Simulation summary

CuAu-ordered InGaSb2 [P-4m2] by MS2 (remark: doubtful: it includes the strain energy of another functional's geometry) → mixing enthalpy with respect to F4̄3m InSb and F4̄3m GaSb 15.91 meV/atom
InGa3Sb4 [P-43m] by HSE06 hybrid DFT (remark: doubtful: it includes the strain energy of another functional's geometry) → mixing enthalpy with respect to F4̄3m InSb and F4̄3m GaSb 14.43 meV/atom